Crystal, Space group, System, Theory, Result, measured
Ga2BeS4, #82, -, "r²SCAN+rVV10, averaged at 300 K", mean hole effective mass mh* 0.80 mₑ, -
B2 W0.5Mo0.5, -, (221)-oriented surface, r²SCAN, E_vac − EF 4.2 eV, -
Se8S, #5, -, r²SCAN+rVV10, net magnetization 0.0 μ_B/atom, -
ordered Ba0.2Ca0.8Se, #166, (10-17)-oriented surface, r²SCAN+rVV10, surface energy σ 0.6 J/m^2, -
AlInMgS4, #10, -, r²SCAN+rVV10, bulk modulus K 41 GPa, -
ordered Hf0.5Zr0.5Al3, #107, -, PBEsol, shear modulus G 87 GPa; E 207 GPa, -
Li2MgSn2Te4, R-3m, -, r²SCAN, clamped-ion dielectric permittivity ε(∞) 12.02, -
Li3Pd2Be13, P-6m2, (20-21) surface, PBEsol, surface energy σ 2.0 J/m^2, -
GaFe12Si3, #166, -, r²SCAN, V/N 11 A^3/atom, -
Al3Ni2Tb, #191, -, r²SCAN, shear modulus G 84 GPa; E 205 GPa, -
tetragonal Mo2N, -, -, r²SCAN, degree of current spin polarization (negative when minority-spin dominated) 0.00 %; lowest plasma frequency ωp along any direction 5.05 eV; max. eigenvalue of the ωp tensor 5.35 eV; ρ × λ 8.3 10⁻¹⁶ Ω m²; ρλ along the best axis 8.0 10⁻¹⁶ Ω m²; worst-axis ρλ product 8.9 10⁻¹⁶ Ω m², -
Cu2Sr5O8, #139, (312)-oriented surface, r²SCAN+U, surface energy σ 1.0 J/m^2, -
GeTe, P63mc, -, r²SCAN+rVV10, calculated density 4.93 g/cm³; cohesive energy of the solid 3.11 eV atom⁻¹, "GeTe (R3m): cohesive energy = 589 kJ/mol (heats of formation); GeTe (rhombohedral, low-temperature, R3m): density = 6.2 g/cm³ (experimental density)"
beta-V2O5, -, -, "PBEsol, with the gap widened to HSE06's", high-frequency dielectric constant with the band gap corrected to the HSE06 value 5.4; static permittivity εs (HSE06-corrected band gap) 28.8, -
BaCu2, P6/mmm, (10-11) surface, r²SCAN+rVV10, surface energy σ 0.7 J/m^2, -
Be4MgTe4S, #156, carriers: holes, "PBEsol, with HSE06's band energies", "ρ_acoustic/ρ_total for holes, to the nearest 5% 5 %; hole density-of-states effective mass (HSE06 bands) 0.59 mₑ", -